{"formula": "amorphous Ga-Zn oxide (Ga:Zn = 2:1)", "case": "Zn atom (bonded to 3 O; 3.15 Å from the defect) at an O vacancy (charge 0; the missing O was bonded to 2 Ga and 1 Zn; nearest metals Ga at 1.5 Å, Ga at 1.7 Å, Zn at 2.6 Å, Zn at 3.2 Å and Ga at 3.6 Å)", "xc": "LAK on r2SCAN geometries", "remark": "such values missed their lab check; a learned potential made the glass", "⁶⁷Zn quadrupolar coupling constant C_Q [MHz]": 52.3}
{"formula": "amorphous In-Ga mixed oxide with a molar In-to-Ga ratio of 1:2", "case": "Ga atom (bonded to 5 O at 1.84 to 2.19 Å), defect-free, quenched sample 7", "xc": "r2SCAN", "remark": "such values missed their lab check; a learned potential made the glass", "gallium-71 quadrupolar coupling C_Q [MHz]": 36.1, "asymmetry parameter of the nuclear quadrupole interaction": 0.18}
{"formula": "H-covered GaP(001)-2×2", "case": "reaction Mg(C5H5)2(g) + H* → MgC5H5* + C5H6(g) (exchange with a surface group; the molecule's C atom bonds to the surface group's H atom, and the rest of the molecule stays on the surface) at a surface P atom, one H on each dimer, 1.18 nm² cell", "xc": "r2SCAN+rVV10", "remark": "not checked against measurements", "pre-desorption reaction energy, from separated reactants to adsorbed products [eV]": -0.12, "energy required to desorb the gaseous product [eV]": 0.29}
{"formula": "aqueous reaction of HF2⁻ and NH4⁺ with Si(NHSiH3)(NH2)2-NH2 (a model cluster for Si3N4) that breaks the Si–N bond", "case": "3 further explicit waters, etchant at 1 mol/L, its parts already together, an alternative to the lowest path found, associative path", "xc": "ωB97M-V/C-PCM//B3LYP-D4", "remark": "this method missed its lab check; ωB97M-V's Si-N barriers are far below those from measured etch rates", "free energy of activation ΔG_act (25 °C, max. rise from reactants or any prior minimum) [kJ/mol]": 40.3}
{"formula": "4-atom Nb cluster on TiN(111) capped by 1 ML NH occupying the N sites of the following layer", "case": "lowest form found, unreacted with the surface", "xc": "RPBE", "remark": "the same calculation in r2SCAN+rVV10 missed its lab check; a much lower form may have been missed; a larger cell may hold a lower, longer shape; rests on an intact structure that is metastable against reacting with the surface; an idealized termination", "binding energy per atom relative to isolated adatoms (positive = bound) [eV]": 0.38, "ΔE for detaching one adatom to infinite separation on the surface [eV]": 0.76, "ΔE per atom relative to bulk metal [eV]": 1.78, "mean adsorption energy per atom relative to free atoms (positive = exothermic) [eV]": 4.61, "splitting energy into 2-atom + 2-atom adsorbed clusters [eV]": 0.96}
{"formula": "zinc-blende AlAs", "sg": "F-43m", "case": "In_i migration, path: the lowest for long-range travel, charge +3", "xc": "r2SCAN", "remark": "a rival form or path lies close; not checked against measurements", "migration barrier at a hydrostatic volumetric strain of -1.5% [eV]": 1.537, "migration barrier at a hydrostatic volumetric strain of +1.5% [eV]": 1.562, "minimum hopping barrier among orientations at ε_biaxial = -2% in the (001) plane [eV]": 1.517, "minimum hopping barrier among orientations at ε_biaxial = +2% in the (001) plane [eV]": 1.509, "minimum hopping barrier among orientations at ε = -1% under uniaxial stress σ ∥ [110] [eV]": 1.520, "minimum hopping barrier among orientations at ε = +1% under uniaxial stress σ ∥ [110] [eV]": 1.523}
{"formula": "bare MgO(100)", "case": "ligand transfer O* + MoF6 → O-MoF5* + F*, which hands F to a top Mg atom (originally bonded to 5 O), 1.41 nm² cell", "xc": "r2SCAN+rVV10", "remark": "includes a rearrangement of the surface; its electronic state is in doubt; the path was followed in a higher electronic state", "zero-point vibrational energy correction to the reaction energy, separated reactants to product [eV]": 0.00}
{"formula": "Si2Cl6(ad) → SiCl2SiCl3(ad) + Cl(ad) on Ni/Si-terminated NiSi(111) precovered with PF3 at 2.6 × 10¹⁴ cm⁻²", "case": "1.16 nm² cell", "xc": "r2SCAN+rVV10//rev-vdW-DF2", "remark": "the same calculation in rev-vdW-DF2 missed its lab check on clean surfaces' barriers; the saddle is mainly another motion than the bond's breaking", "activation barrier relative to the adsorbed reactant [eV]": 0.63, "apparent activation energy relative to the gas-phase reactant [eV]": 0.10, "change in apparent activation energy relative to the clean surface, both measured from the gas phase [eV]": 0.15}
{"formula": "TS1 for In–O cleavage by H3PO4 in the In2O3 cluster model InCl2(H2O)-OIn(OH)2(H2O) in aqueous solution", "case": "3 further explicit waters, etchant at 1 mol/L, a path on which the metal first binds the new group; at this point: In-O forms and H transfer", "xc": "ωB97M-V/SMD//B3LYP-D4", "bond order (Wiberg) of the In–O linkage to the departing fragment": 0.43, "partial charge on the central In from IAO population analysis [e]": 1.32, "charge of the departing O atom in the intrinsic atomic orbital basis [e]": -0.89, "Wiberg index for the partially formed In-O bond": 0.07}
{"formula": "polar Pca2₁ phase of Hf0.25Zr0.75O2 with 6.25 cat.% Sr and compensating vacancies on 3.12% of O sites", "case": "stress-free, one quasi-random Zr23Hf7Sr2O62 cell, lowest unconstrained path found for polarization reversal in 32 formula units", "xc": "HSE06 on r2SCAN+rVV10 geometries", "calculated bandgap energy (at the transition state) [eV]": 5.21}
{"formula": "C vacancy near the interface of SiO2 on the polar faces of 4H-SiC (model 3)", "case": "0.7 Å into the 4H-SiC from interface 2, the C face, (000-1), of 4H-SiC against SiO2, at a site bonded to 4 Si", "xc": "HISS", "remark": "one site in one model; shallow levels aren't counted; the defect moves or rebonds away from this site; includes a wider rearrangement of the stack", "stable charge state q at E_F = E_V (4H-SiC) [e]": 2, "stable charge state for E_F at the 4H-SiC conduction band minimum [e]": 0.00}
{"formula": "gas-phase ion-pair formation e⁻ + Si(NMe2)2(OH) → Si(NMe2)(OH)⁺ + NMe2⁻ + e⁻", "xc": "CCSD(T)//ωB97X-D3(BJ)", "remark": "not checked against measurements", "0 K thermochemical threshold energy [eV]": 9.65}
{"formula": "near-interface Si_Al in an a-Al2O3/a-InGa3Zn2O8 stack", "case": "0.3 Å into the amorphous Al2O3 from interface 2, at a site bonded to 4 O", "xc": "HISS", "remark": "one site in one model; shallow levels aren't counted", "Fermi-level-independent charge state in the band gap of amorphous InGa3Zn2O8 [e]": 1}
{"formula": "polar orthorhombic (Pca21) Hf0.5Zr0.5O2 with Ba on 6.25% of the cation sites and Nb on 12.5% of the cation sites", "case": "stress-free, one quasi-random Hf13Zr13Nb4Ba2O64 cell, uniform polarization reversal with the polar and spacer layers swapping roles", "xc": "PBEsol", "remark": "the same calculation in r2SCAN+rVV10 missed its lab check; another path to the same state is lower; real films switch at far lower fields", "intrinsic switching field from the maximum slope of the energy path, forward [MV/cm]": 11.2, "intrinsic E_c from the steepest slope of the path (backward) [MV/cm]": 10.1}
{"formula": "NbN", "sg": "P-6m2", "case": "zinc diffusion by exchange with a vacancy, on Nb's site, paired with a vacancy of Nb", "xc": "optB86b-vdW on r2SCAN geometries", "remark": "not checked against measurements", "vacancy–solute binding energy, positive for attraction [eV]": 0.53}
{"formula": "Si(110):H (1 H per top Si)", "case": "etch step (*Si)(*SiH)2SiH + Br(g) → (*Si)(*SiH)2Si• + HBr(g) (Br• taking H), 1.25 nm² cell", "xc": "rev-vdW-DF2//r2SCAN+rVV10", "remark": "r2SCAN+rVV10 missed its lab check on barriers; no saddle was found; semilocal DFT tends to lower or remove radicals' barriers", "largest forward energy span between any two states of the reaction profile, including desorption [eV]": 0.36}